DFT results

Calculations on a free-standing 2D crystal of SnGeSe₂ with DFT (PBEsol) yield a lowest optical-branch frequency at the BZ center (negative for an imaginary mode) of 58.52 1/cm.
Calculations on BiCoO₂S (Pmm2) (at 4.5 GPa) with rev-vdW-DF2 yield a V/N of 13.9 Å^3/atom.
With DFT (PBEsol), we obtain for LiCaAlF₆ (LiCAF) (-0.75% (0001) biaxial strain) a me* of 0.58 m0.
Calculations on a sheet of TiSSe with DFT-LDA (remark: doubtful) yield a work function φ of 5.63 eV.
Calculations on Li2TaNbO6 (R3) (at 6 GPa) with r2SCAN meta-GGA (remark: doubtful: the result may have an error that comes from the set-up or the analysis) yield a me* of 1.44 m0.
Calculations on TaMnPtAl (F-43m) with SevenNet-0 (machine-learned potential) (remark: without LO-TO splitting) yield a highest phonon wavenumber at q = 0 (without LO–TO splitting) of 295 1/cm.
With DFT (PBEsol), we obtain for WMo2 (Fmmm) (-2% uniaxial strain along [001]) a distance from tungsten to the furthest atom in its first coordination sphere of 2.738 Å and a mean transverse strain ε_trans of 0.652 %.
With DFT (PBEsol), we obtain for Ge₂SiC (Cm) a V/N of 17.3 Å^3/atom.
With r2SCAN meta-GGA, we obtain for Ti₅CN₄ (I4/m) (-0.8% (001) biaxial strain) a strain along the (001) plane normal of 0.426 %.
With DFT (PBEsol), we obtain for MnPtTe₂ (Imm2) a formation energy from the elements of -0.09 eV atom⁻¹.
Calculations on B₄N₃P (Cm) (+1.5% (001) biaxial strain) with GW (G₀W₀@PBE) yield a computed bandgap energy of 2.63 eV.
Calculations on TiAu₂ (I4/mmm) (+1.6% (001) biaxial strain) with DFT (PBEsol) (remark: doubtful) yield a min. Ti–1NN distance of 2.792 Å and a distance from titanium to the furthest atom in its first coordination sphere of 2.817 Å.